First-principles data

Within DFT-r2SCAN, the (001) face of FeRhS₄ in P2₁/c (11.0 Å thin film) is found to have an electron affinity of 4.8 eV.